Computed values

Formula & Case & Method & Remark & ΔG$_{ads}$ (harmonic approximation, 200 °C, 10 Pa) [eV] & ΔG$_{ads}$ (harmonic approximation, 300 °C, 10 Pa) [eV] & ΔG$_{ads}$ (harmonic approximation, 400 °C, 10 Pa) [eV] \\
\hline
adsorbed C$_{2}$H$_{2}$ on Si-terminated C54-TiSi$_{2}$(111) & - & RPBE//rev-vdW-DF2 & the same calculation in rev-vdW-DF2 missed its lab check on binding energies & -0.56 & -0.30 & -0.04 \\
CH$_{2}$CO/δ-Ni$_{2}$Si(100) (Ni-terminated, axes b < a < c) & - & rev-vdW-DF2 & this method missed its lab check on binding energies & -0.10 & 0.16 & 0.42 \\
Cu(iPr-amd) adsorbed on Al-terminated θ-CuAl2(001) & iPr-amd: N,N'-diisopropylacetamidinate & RPBE//rev-vdW-DF2 & the same calculation in rev-vdW-DF2 missed its lab check on binding energies & -1.25 & -0.93 & -0.62 \\
N$_{2}$H$_{4}$(ads) on Ru(0001) & - & rev-vdW-DF2 & this method missed its lab check on binding energies & -0.45 & -0.19 & 0.06 \\
Pt(CH3)2(cod) adsorbed on Si-terminated PtSi(011) (axes b < a < c) & cod: 1,5-cyclooctadiene & rev-vdW-DF2 & this method missed its lab check on binding energies & -0.58 & -0.28 & 0.02 \\
adsorbed SiH$_{3}$OH on Si-terminated tetragonal WSi$_{2}$(112) & - & r²SCAN+rVV10//rev-vdW-DF2 & the same calculation in rev-vdW-DF2 missed its lab check on binding energies & 0.50 & 0.74 & 0.97 \\
CH$_{3}$Cl(ads) on Mo(111) & - & r²SCAN+rVV10//rev-vdW-DF2 & the same calculation in rev-vdW-DF2 missed its lab check on binding energies & 0.35 & 0.56 & 0.76 \\
Ru(Me-amd)2(CO)2 adsorbed on Ru/Si-terminated CsCl-type RuSi(110) & Me-amd: N,N'-dimethylacetamidinate & rev-vdW-DF2 & this method missed its lab check on binding energies & 0.54 & 0.87 & 1.19 \\
cyclo[C(CCH$_{2}$)CHCHCHCH]* on Al/Ir-terminated IrAl(110) & - & rev-vdW-DF2 & this method missed its lab check on binding energies & -1.51 & -1.19 & -0.87 \\
cyclo[CH(SiI3)CHCHCHCH] adsorbed on Ni/Si-terminated NiSi(010) (axes b < a < c) & - & r²SCAN+rVV10//rev-vdW-DF2 & the same calculation in rev-vdW-DF2 missed its lab check on binding energies & -1.37 & -1.03 & -0.70 \\
CH$_{3}$NCCH$_{2}$ adsorbed at the (011) face of IrSi with Si termination (axis convention b < a < c) & - & RPBE//rev-vdW-DF2 & the same calculation in rev-vdW-DF2 missed its lab check on binding energies & -0.13 & 0.17 & 0.47 \\
SiH(CH$_{3}$)$_{3}$(ads) on Ir(111) & - & optB88-vdW//rev-vdW-DF2 & the same calculation in rev-vdW-DF2 missed its lab check on binding energies & 0.51 & 0.73 & 0.94 \\
Ni(CH2CHCH2)Cp adsorbed on Al/Ni-terminated NiAl(110) & - & optB88-vdW//rev-vdW-DF2 & the same calculation in rev-vdW-DF2 missed its lab check on binding energies & 0.57 & 0.82 & 1.06 \\
SiH$_{4}$/MoSi$_{2}$(110) (tetragonal phase, Mo/Si-terminated) & - & RPBE//rev-vdW-DF2 & the same calculation in rev-vdW-DF2 missed its lab check on binding energies & 0.46 & 0.69 & 0.91 \\
SiHI$_{3}$* on Si-terminated NbSi$_{2}$(10$\bar{1}$2) & - & optB88-vdW//rev-vdW-DF2 & the same calculation in rev-vdW-DF2 missed its lab check on binding energies; an adsorbate has partly split; some starts fell apart, so it may be short-lived & -0.26 & 0.01 & 0.27 \\
N(CH$_{3}$)$_{3}$* on Al/Co-terminated CoAl(110) & - & optB88-vdW//rev-vdW-DF2 & the same calculation in rev-vdW-DF2 missed its lab check on binding energies & 0.26 & 0.50 & 0.75 \\
Al(CH$_{3}$)$_{3}$ adsorbed on Al-terminated γ-TiAl(110) & - & optB88-vdW//rev-vdW-DF2 & the same calculation in rev-vdW-DF2 missed its lab check on binding energies; some starts fell apart, so it may be short-lived & 0.42 & 0.70 & 0.97 \\
CH$_{3}$NCH$_{2}$ on (010)-oriented ScSi with a mixed Sc/Si terminating layer (crystal axes chosen so that c < a < b) & - & optB88-vdW//rev-vdW-DF2 & the same calculation in rev-vdW-DF2 missed its lab check on binding energies; the program warned about an electronic state & -0.60 & -0.35 & -0.10 \\
SiCl$_{3}$I* on Si-terminated NiSi$_{2}$(111) & - & rev-vdW-DF2 & this method missed its lab check on binding energies & 0.79 & 1.04 & 1.29 \\
SiI3OH adsorbed on Si-terminated Mo5Si3(110) & - & r²SCAN+rVV10//rev-vdW-DF2 & the same calculation in rev-vdW-DF2 missed its lab check on binding energies & 0.38 & 0.67 & 0.96 \\
SiClI3 adsorbed on Si-terminated ZrSi2(021) (axes c < a < b) & - & optB88-vdW//rev-vdW-DF2 & the same calculation in rev-vdW-DF2 missed its lab check on binding energies; some starts fell apart, so it may be short-lived & 0.33 & 0.58 & 0.83 \\
CH$_{3}$NH$_{2}$* on Si-terminated TiSi(210) (cell axes b < c < a) & - & r²SCAN+rVV10//rev-vdW-DF2 & the same calculation in rev-vdW-DF2 missed its lab check on binding energies & -0.23 & 0.02 & 0.25 \\
cyclo[CH$_{2}$CH$_{2}$CH$_{2}$CH$_{2}$CHCH](ads) on Cu(111) & - & optB88-vdW//rev-vdW-DF2 & the same calculation in rev-vdW-DF2 missed its lab check on binding energies & 0.47 & 0.70 & 0.94 \\
N$_{2}$O(ads) on Pt(111) & - & r²SCAN+rVV10//rev-vdW-DF2 & the same calculation in rev-vdW-DF2 missed its lab check on binding energies & 0.73 & 0.94 & 1.14 \\